Q: What does r2SCAN+rVV10 give for GeTa4W4S16 (C2/m, #12) (NSP calculation)?
A: The density is 7.20 g/cm³, the cohesive energy is 5.81 eV/atom and the states at Fermi level is 0.316 per eV per atom.